Computed values

Within r2SCAN, bromellite (beryllium oxide) (+6.75% [1-100]/[11-20] shear strain) is found to have a lowest zone-centre optic mode frequency (negative when imaginary) of 331.0 1/cm, a mean high-frequency relative permittivity of 2.955 and a polarization-averaged long-wavelength refractive index of 1.719. Measurements on unstrained BeO (P63mc) find an electronic permittivity of 2.93 (infrared Lorentz oscillator parameter). Measurements on unstrained BeO (hexagonal, P63mc) find a refractive index of 1.719 (293 K).
Within MACE-MPA-0 (machine-learned potential), Cu$_2$ScBaSi$_2$ (space group #164) is found to have a lowest zone-centre optic mode frequency (negative when imaginary) of 71.19 1/cm.